Sr2Rh4InAs3 [P-4m2] | DFT-r2SCAN | volume 19.3 Å3/atom